{"compound": "CeTi2O6", "space_group": "P-31m", "system": "(11-20) slab, 5.1 Å thick", "method": "MGGAC", "electron affinity (EA) [eV]": 5.41}
{"compound": "monoclinic GdNbO4", "system": "(110) slab, 14.4 Å thick", "method": "DFT-r2SCAN", "electron affinity (EA) [eV]": 1.52}
{"compound": "SrCuSF", "space_group": "P4/nmm", "system": "(100) slab, 9.7 Å thick", "method": "SG4", "electron affinity (EA) [eV]": 2.15}
{"compound": "Li2Cu2TiS4", "space_group": "I-42m", "system": "(001) slab, 11.2 Å thick", "method": "HISS", "electron affinity (EA) [eV]": 1.69}
{"compound": "GeAs2", "system": "neutral As vacancy (site 4 of 4) in a sheet, 48-atom cell", "method": "HISS", "electron affinity (EA) [eV]": 4.71}
{"compound": "ordered Mg0.5Zn0.5Sn2O3", "system": "neutral Sn monovacancy (site 1 of 4) in a sheet, 36-site supercell", "method": "DFT-HSE06", "remark": "doubtful", "electron affinity (EA) [eV]": 4.02}
{"compound": "Tl2ReCl2Br4", "space_group": "C2/m", "system": "(110) slab, 23.0 Å thick", "method": "HISS", "remark": "not the ground state", "electron affinity (EA) [eV]": 4.14}
{"compound": "SnPtSe4", "space_group": "C2/m", "system": "2D slab, number of layers: 3", "method": "optB88-vdW", "electron affinity (EA) [eV]": 5.04}
{"compound": "GaAlSeS", "space_group": "P-3m1", "system": "sheet, 1 layer", "method": "HSE06+D3", "remark": "doubtful", "electron affinity (EA) [eV]": 3.32}
{"compound": "Sr2CrN3", "space_group": "P-1", "system": "(001) surface, 12.1 Å film", "method": "DFT-r2SCAN", "electron affinity (EA) [eV]": 2.08}
{"compound": "Sr2CeO4", "space_group": "Pbam", "system": "(100) slab, 12.1 Å thick", "method": "r2SCAN+D3(BJ)", "electron affinity (EA) [eV]": 2.75}
{"compound": "NaCaP", "space_group": "F-43m", "system": "(110) surface, 19.0 Å film", "method": "DFT (LDA)", "electron affinity (EA) [eV]": 2.79}